Computed values

Calculations on FeBe<sub>4</sub>Al [No. 216] with r2SCAN yield a bulk modulus K of 138 GPa.

With r²SCAN+rVV10, we obtain for KCrSe2 [Fd-3m] a bulk modulus K of 55 GPa.